First-principles data

Crystal & Symmetry & Method & Enthalpy of formation [eV per atom] \\
\hline
Ti2FeB6 & P6/mmm & DFT (r2SCAN) & -0.74 \\